Simulation summary

Task: estimate the r2SCAN+rVV10 result for Fm-3m KCl(110) on P-43m Cu3NbSe4(110).
Answer: work of separation 0.575 J/m², shortest distance across 2.19 Å and interface dipole -0.998 eV

Task: estimate the r2SCAN meta-GGA result for Ga on top of ZnS (110).
Answer: interface energy 0.383 J/m²

Q: What does r2SCAN+rVV10 with HSE06 band edges give for LiI (110) on top of ScNiBi (110), fit 2?
A: The valence offset (film less substrate) is -3.52 eV and the conduction offset (film less substrate) is 1.24 eV.

Q: What does r2SCAN+rVV10 give for Pt (100) on a PtO2 (110) substrate (remark: this method failed a lab check: work of separation)?
A: The work of separation is 2.61 J/m².